Computed values

Compound & Space group & System & Method & Average volume per atom [Å3/atom] \\
\hline
BrF$_{2}$K$_{3}$ & Immm & +4.5% [100] uniaxial strain & SG4 & 26 \\